Calculated properties

r2SCAN meta-GGA gives hexagonal Hg2NCl in P63/mmc, #194 an electron effective mass of 0.34 m0.
HSE06 hybrid DFT gives HfAl2F8 in C2/m (remark: doubtful) an electron effective mass of 4.68 m0.
HSE06+D3 predicts that triclinic C20H28Se4 in P-1, #2 has an electron effective mass of 1.30 m0.
rev-vdW-DF2 gives orthorhombic CuNCO in Cmcm, #63 (at 8 GPa) an electron effective mass of 0.52 m0.
DFT-LDA predicts that cubic Ba3GeO5 in P-43m, #215 has an electron effective mass of 0.38 m0.
DFT-LDA predicts that monoclinic C6H6INO in P21, #4 (remark: doubtful) has an electron effective mass of 6.66 m0.
DFT (PBEsol) gives orthorhombic VNbAl2O8 in Pmma, #51 (-1.2% biaxial strain in the (001) plane) (remark: doubtful) an electron effective mass of 3.60 m0.
SCAN+rVV10 predicts that tetragonal NbRb3O4 in I-42m, #121 (+3% biaxial strain in the (100) plane) has an electron effective mass of 0.59 m0.
HSE06 hybrid DFT gives α-cristobalite GeO2 in P41212 (+2.4% biaxial strain in the (100) plane, other dimensions held) an electron effective mass of 0.46 m0.
r2SCAN meta-GGA predicts that Pb2SnSiAs4 in I-4 has an electron effective mass of 0.48 m0.
HSE06+D3 gives trigonal Sb4TeSe3Cl4 in P3m1, #156 an electron effective mass of 0.27 m0.
r2SCAN-L gives rhombohedral VS2H in R3m, #160 (+1% uniaxial strain along [1-100]) (remark: doubtful) an electron effective mass of 1.06 m0.
r2SCAN meta-GGA gives rhombohedral SrB2PtO6 in R-3, #148 (-3.6% biaxial strain in the (0001) plane, other dimensions held) an electron effective mass of 2.07 m0.
SCAN predicts that rhombohedral HfAl2BaO6 in R32, #155 has an electron effective mass of 0.57 m0.
DFT (PBEsol) gives wurtzite-derived Zn2PN3 (+1.2% uniaxial strain along [100]) an electron effective mass of 0.32 m0.
LAK gives tetragonal Al2IrCoBe8 in P-4m2, #115 (+1% uniaxial strain along [100], other dimensions held) (remark: doubtful) an electron effective mass of 0.38 m0.
r2SCAN meta-GGA predicts that LiSr2AuO4 in P4/mmm (+1% biaxial strain in the (001) plane) has an electron effective mass of 1.05 m0.
r2SCAN+D4 gives rhombohedral Al7PAs2Sb4 in R3m, #160 (at 6 GPa) an electron effective mass of 0.34 m0.
r2SCAN meta-GGA predicts that orthorhombic HfSiO4 in Cmmm, #65 has an electron effective mass of 0.56 m0.
r2SCAN meta-GGA predicts that In2C3N6 in C2/m has an electron effective mass of 0.62 m0.
AM05 predicts that K4Pt2Te3Se in Cm (+0.8% biaxial strain in the (100) plane) (remark: doubtful) has an electron effective mass of 0.40 m0.
r2SCAN+D3(BJ) gives In2SnI6 in R3 an electron effective mass of 0.49 m0.
HLE16 predicts that orthorhombic ordered Cu2ZnSi0.5Ge0.5Se2Te2 in Amm2, #38 (remark: doubtful: the gap is so narrow that the bands may be inverted) has an electron effective mass of 0.14 m0.
rev-vdW-DF2 gives orthorhombic ordered GeSe0.5Te0.5 in Pmn21, #31 (+2.4% biaxial strain in the (010) plane, other dimensions held) an electron effective mass of 0.27 m0.